DFT results

[r2SCAN meta-GGA] Nb₁₉Ge₅ [P3̄, no. 147]: shear modulus = 77 GPa, Young modulus = 201 GPa